We ran GGA-PBEsol on a single Co adatom on Cu(100) with W in a quarter of its top layer (remark: the same calculation in r2SCAN+rVV10 missed its lab check on metal adatoms; a lower site may have been missed; the adatom is metastable, as it's lower once it enters or rearranges the surface; the adatom is partly embedded, or the surface buckles under it; the added element's arrangement is assumed) and found that its adatom adsorption energy E_ads (gas-phase atom as zero, negative if bound) is -5.716 eV.